DFT results

(001)-oriented Cu3Pb surface (space group Pmmn, orthorhombic) by DFT (r2SCAN) -> electron work function 4.14 eV
(211)-oriented La3MgN surface (space group Pm-3m, cubic) by DFT (PBEsol) -> electron work function 2.59 eV
AgAu5Ge (space group P4/mmm), (113) surface by DFT (r2SCAN) -> electron work function 4.91 eV
(201)-oriented La2MgSi2 surface (space group P4/mbm, tetragonal) by DFT (r2SCAN) -> electron work function 3.27 eV
(021)-oriented Ti2Zn2Al surface (space group Cmmm, orthorhombic) by DFT (r2SCAN) -> electron work function 4.05 eV
Ta3WRu (space group Cmcm), (100) surface by DFT (r2SCAN) -> electron work function 4.65 eV
(110)-oriented α-VIr surface by DFT (r2SCAN) -> electron work function 4.57 eV
(121)-oriented HgIn4Te3 surface (space group P2/c, monoclinic) by r2SCAN+rVV10 -> electron work function 4.31 eV
Sc4BiS2 (space group Cmcm), (131) surface by r2SCAN+rVV10 -> electron work function 3.47 eV
Ca2Au3Ga5 (space group Ibam), (101) surface by DFT (r2SCAN) -> electron work function 4.00 eV
(01-12)-oriented Co2Ga2Ge surface (space group P-3m1, trigonal), no spin by DFT (r2SCAN) -> electron work function 4.78 eV
(011)-oriented Fe2CuGe2 surface (space group Pmma, orthorhombic) by DFT (r2SCAN) -> electron work function 4.80 eV
(131)-oriented MoIr5 surface (space group Cmmm, orthorhombic) by DFT (r2SCAN) -> electron work function 5.34 eV
Pr2Rh3Ge (space group R-3m), (01-12) surface by DFT (r2SCAN) -> electron work function 3.38 eV
(312)-oriented Ni5GeSi surface (space group P4/mmm, tetragonal), no spin by DFT (r2SCAN) -> electron work function 4.70 eV
(110)-oriented HfIr surface (space group P21/m, monoclinic) by DFT (r2SCAN) -> electron work function 4.33 eV
(010)-oriented Mg2Rh3Ga surface (space group Cmmm, orthorhombic) by DFT (r2SCAN) -> electron work function 4.26 eV
CuAu4 (space group R-3m), (01-18) surface by DFT (r2SCAN) -> electron work function 5.07 eV
Ta2Se (space group P-3m1), (0001) surface by optB86b-vdW -> electron work function 5.25 eV
La3Zn4Ga4 (space group Immm), (103) surface by DFT (r2SCAN) -> electron work function 3.10 eV
(010)-oriented CaTe3 surface (space group Cmcm, orthorhombic) by r2SCAN+rVV10 -> electron work function 5.25 eV
(013)-oriented MoCoB surface (space group Pnma, orthorhombic), no spin by DFT (r2SCAN) -> electron work function 4.61 eV
(110)-oriented NiRu2Al3 surface (space group Cmmm, orthorhombic), no spin by DFT (r2SCAN) -> electron work function 4.33 eV
CaTa2Ir2 (space group I4/mmm), (001) surface by DFT (r2SCAN) -> electron work function 3.15 eV
(102)-oriented Sm4Cu5P7 surface (space group I-42m, tetragonal) by DFT (r2SCAN) -> electron work function 3.97 eV
(013)-oriented La3Zn11 surface (space group Immm, orthorhombic) by r2SCAN+rVV10 -> electron work function 3.12 eV
(021)-oriented ZrTa2C surface (space group Cmmm, orthorhombic) by r2SCAN+rVV10 -> electron work function 4.35 eV
BiMoO4 (space group Pnna), (120) surface by DFT (r2SCAN) -> electron work function 4.51 eV
(110)-oriented Y3BCl3 surface (space group I4132, cubic) by DFT (r2SCAN) -> electron work function 2.58 eV
(001)-oriented Ti2Cu3 surface (space group P4/nmm, tetragonal) by DFT (r2SCAN) -> electron work function 4.68 eV
(001)-oriented La2Ni2Cu surface (space group Immm, orthorhombic), no spin by r2SCAN+rVV10 -> electron work function 2.48 eV
Ta7Mo5 (space group P4/mmm), (112) surface by DFT (r2SCAN) -> electron work function 4.31 eV